{"formula": "thallium(I) orthovanadate", "sg": "#44", "xc": "PBEsol", "magnetic moment [μ_B/atom]": 0.00}